First-principles data

At the HISS level, monoclinic Zr₁₅C₁₀N₂O₃ [Cm, monoclinic] (closely spaced impurity pair) (remark: doubtful: it includes the strain energy of another functional's geometry) shows an interaction energy of the pair (negative for attraction) of 0.112 eV. According to r2SCAN, rhombohedral Al₇GeC₄O₄ [R3m, rhombohedral] (pair in the middle configuration) (remark: doubtful) has an interaction energy of the pair (negative for attraction) of -1.524 eV.